Simulation summary

BiInO3 [R3c], (11-20) surface, 8.8 Å film
functional: LDA
conduction band minimum below the vacuum level: 4.13 eV

Fe2Co3Ni4 [C2/m], Pd dopant on a Ni site (next to 5 Co, 2 Fe and 5 Ni), substitution level 1/16
functional: r2SCAN
ΔE_sub: 0.27 eV

CuC4N2H4Cl2, two-dimensional structure
functional: r2SCAN
ionization potential: 5.90 eV

BaNb7O9 [P4/mmm], Zn substituting for Nb (site 3 of 3), 1 in 14
functional: HSE06
D(E) averaged from about 0.4 eV below to about 0.4 eV above E_F: 0.184 states/eV per atom